DFT results

compound & case & functional & remark & result \\
\hline
amorphous In-Ga oxide (In:Ga = 1:2) & Ga atom (neighbours O at 1.93, 1.96, 2.04 and 2.08 Å; H at 1.57 Å; nearest metal Ga at 2.98 Å; 1.57 Å from the defect) at an O vacancy holding two H (charge +2; as one H on metal and a hydroxyl; the missing O was bonded to 3 Ga; nearest metals Ga at 1.8 Å, Ga at 2.3 Å, Ga at 2.7 Å, Ga at 3.0 Å and Ga at 3.0 Å) & HSE06 ΔSCF on r2SCAN geometries & not checked against measurements; a learned potential made the glass; without the cell's charged background, about 0.2 eV higher per unit of positive charge & Ga 2p chemical shift in binding energy, referenced to the average of all Ga sites in the defect-free film 0.33 eV \\
amorphous InGaZnO_x (In/Ga/Zn molar ratio 3/2/1) & Ga atom (neighbours O at 1.84, 1.87, 1.87 and 1.92 Å; nearest metal In at 3.17 Å; 2.46 Å from the defect) at interstitial H (charge +1; as a hydroxyl; nearest metals Zn at 2.4 Å, Ga at 2.5 Å, Zn at 2.5 Å, In at 2.9 Å and In at 3.1 Å) & r2SCAN ΔSCF & not checked against measurements; a learned potential made the glass; without the cell's charged background, about 0.2 eV higher per unit of positive charge & Ga 2p chemical shift in binding energy, referenced to the average of all Ga sites in the defect-free film 0.08 eV \\
amorphous Al2O3 on amorphous InGaZnO4 & Ga atom (bonded to 3 O at 1.77 to 1.86 Å and 1 N at 2.10 Å; bonded to the added N; 4.2 Å into the amorphous InGaZnO4 from the interface) at an O vacancy with added N (charge +5; 3.5 Å into the amorphous InGaZnO4 from the interface) in a stack & HSE06 ΔSCF & atoms' shifts narrowly missed their lab check; one small model of the interface; includes a wider rearrangement of the stack; an unsure alignment; atoms move off their sites; the defect has rebonded away from its first site & Ga 2p CLS vs. mean BE inside defect-free a-InGaZnO$_{4}$ 1.29 eV \\
amorphous InGaZnO_x (In/Ga/Zn molar ratio 1/4/1) & Ga atom (with a share of the trapped electrons; neighbours O at 1.88, 1.89 and 2.01 Å; nearest metal Ga at 2.43 Å; 1.48 Å from the defect) at an O vacancy (charge 0; the missing O was bonded to 3 Ga; nearest metals Ga at 1.5 Å, Ga at 1.6 Å, Ga at 2.6 Å, Ga at 3.5 Å and Zn at 3.5 Å) & HSE06 ΔSCF on r2SCAN geometries & not checked against measurements; a learned potential made the glass & Ga 2p chemical shift in binding energy, referenced to the average of all Ga sites in the defect-free film -0.47 eV \\
polar-oriented GaN with Si$_{3}$N$_{4}$ overlayers & Ga atom (bonded to 4 N at 1.87 to 1.99 Å; 3.0 Å from the defect's centre; 1.4 Å into the GaN from the interface at the N face (000-1) of GaN) at a Si dangling bond (backed by three N) (charge 0; spin moment 1 μB; 1.0 Å into the amorphous Si3N4 from the interface at the N face (000-1) of GaN) in a stack & HSE06 ΔSCF & atoms' shifts narrowly missed their lab check; one small model of the interface; the mean of any spin-split line & ΔE$_{B}$(Ga 2p) with respect to the mean E$_{B}$ inside the GaN without the defect 0.00 eV \\
amorphous In-Ga oxide (In:Ga = 1:5) & Ga atom (neighbours O at 1.89, 1.90, 1.94, 2.03, 2.14 and 2.35 Å; nearest metal Ga at 2.84 Å; 2.49 Å from the defect) at interstitial H (charge +1; as a hydroxyl; nearest metals Ga at 2.3 Å, Ga at 2.5 Å, Ga at 2.5 Å, Ga at 2.7 Å and Ga at 3.2 Å) & LAK ΔSCF on r2SCAN geometries & not checked against measurements; a learned potential made the glass; without the cell's charged background, about 0.2 eV higher per unit of positive charge & Ga 2p chemical shift in binding energy, referenced to the average of all Ga sites in the defect-free film 0.32 eV \\
amorphous InGaZnO_x (In/Ga/Zn molar ratio 2/3/1) & Ga atom (with a share of the trapped electrons; neighbours O at 1.84, 1.92 and 1.93 Å; nearest metal In at 2.75 Å; 1.98 Å from the defect) at an O vacancy (charge 0; the missing O was bonded to 1 In, 1 Ga and 1 Zn; nearest metals In at 1.8 Å, Ga at 2.0 Å, Zn at 2.2 Å, In at 3.3 Å and In at 3.5 Å) & r2SCAN ΔSCF & not checked against measurements; a learned potential made the glass; includes a lasting rearrangement of the glass & Ga 2p chemical shift in binding energy, referenced to the average of all Ga sites in the defect-free film -0.13 eV \\
amorphous InGaZnO_x (In/Ga/Zn molar ratio 1/3/6) & Ga atom (neighbours O at 1.82, 1.83 and 1.90 Å; H at 1.70 Å; nearest metal Zn at 3.08 Å; 1.7 Å from the defect) at an O vacancy holding one H (charge +1; as H on metal; the missing O was bonded to 1 Ga and 2 Zn; nearest metals Zn at 1.8 Å, Ga at 1.8 Å, Ga at 2.8 Å, Zn at 2.9 Å and Zn at 3.4 Å) & HSE06 ΔSCF on r2SCAN geometries & not checked against measurements; a learned potential made the glass; without the cell's charged background, about 0.2 eV higher per unit of positive charge & Ga 2p chemical shift in binding energy, referenced to the average of all Ga sites in the defect-free film -0.13 eV \\
amorphous InGaZnO_x (In/Ga/Zn molar ratio 1/3/2) & Ga atom (with a share of the trapped electrons; neighbours O at 1.88, 1.90 and 2.03 Å; nearest metal Zn at 2.47 Å; 1.57 Å from the defect) at an O vacancy with one H 3.9 Å away (charge -1; as H on metal; the missing O was bonded to 1 Ga and 3 Zn; the metals nearest to the vacant site are Ga at 1.6 Å, Zn at 1.6 Å, Ga at 2.0 Å, Ga at 3.2 Å and Ga at 3.3 Å) & HSE06 ΔSCF on r2SCAN geometries & not checked against measurements; a learned potential made the glass; it may ionize in a larger cell; metals trap two of the electrons, and in HSE06 such forms are almost never as stable as charge +1; without the cell's charged background, about 0.2 eV higher per unit of positive charge & Ga 2p chemical shift in binding energy, referenced to the average of all Ga sites in the defect-free film -0.89 eV \\
zincblende gallium arsenide & complex formed by a S dopant on an As site and a N dopant on an As site, charge +1, atom: Ga with 1 N at 2.03 Å, 2 As at 2.48 Å and 1 S at 2.62 Å, 2.0 Å from the defect & r2SCAN ΔSCF & such values missed their lab check, which had only other elements; one k-point can split like atoms by about 0.3 eV & Ga 2p core-level shift relative to the perfect crystal 0.92 eV; initial-state contribution to the Ga 2p core-level shift relative to the perfect crystal 0.73 eV; final-state contribution to the Ga 2p core-level shift relative to the perfect crystal 0.19 eV \\
glassy Ga$_{2}$O$_{3}$ & Ga atom (neighbours O at 1.82, 1.85, 1.85 and 1.91 Å; nearest metal Ga at 2.87 Å; 2.93 Å from the defect) at an O vacancy (charge +2; the missing O was bonded to 2 Ga; nearest metals Ga at 2.5 Å, Ga at 2.9 Å, Ga at 3.2 Å, Ga at 3.4 Å and Ga at 3.6 Å) & HSE06 ΔSCF on r2SCAN geometries & not checked against measurements; a learned potential made the glass; includes a lasting rearrangement of the glass; without the cell's charged background, about 0.2 eV higher per unit of positive charge & Ga 2p chemical shift in binding energy, referenced to the average of all Ga sites in the defect-free film 0.73 eV \\
non-crystalline Ga-Zn oxide of metal composition Ga:Zn = 2:1 & metal atom (of those within 4 Å) whose 1s level changes most at an O vacancy (charge +2) & r2SCAN ΔSCF & not checked against measurements; a learned potential made the glass; without the cell's charged background, about 0.2 eV higher per unit of positive charge; some sites include a lasting rearrangement of the glass & average Ga 2p binding energy shift for 22 sites occupied by Ga, with respect to the Ga average in the defect-free film 0.56 eV; lowest Ga 2p binding energy shift among 22 Ga sites with respect to the Ga average in the defect-free film -0.18 eV; highest gallium 2p binding-energy shift among the 22 sites occupied by gallium, with that element's mean in the defect-free film taken as zero 1.08 eV; average Zn 2p binding energy shift for 12 sites occupied by Zn, with respect to the Zn average in the defect-free film 0.48 eV; lowest Zn 2p binding energy shift among 12 Zn sites with respect to the Zn average in the defect-free film -0.42 eV; highest zinc 2p binding-energy shift among the 12 sites occupied by zinc, with that element's mean in the defect-free film taken as zero 1.08 eV \\